DFT results

crystal & symmetry & system & theory & net magnetic moment μ [μ_B/atom] \\
\hline
YCr2O6 & P-31m & (10-11) surface, 12.7 Å film & HSE & 0.33 \\